First-principles data

Mo3NbN4 in I4/mmm, No. 139 was studied in DFT-PBEsol, where its lowest zone-centre optic mode frequency (negative when imaginary) equals -327.0 cm⁻¹. CdCo2P2 in I4/mmm was studied in r²SCAN+SOC, where its volume per atom equals 13.2 Å³/atom. Within DFT-r2SCAN, CrMn2Ni in Fm-3m, No. 225 (+3.6% biaxial strain in the (001) plane, other dimensions held) is found to have a magnetic moment per atom of 3.01 μB/atom. Within DFT-r2SCAN, K2SiH6 in P-3m1 is found to have a calculated band gap of 2.25 eV.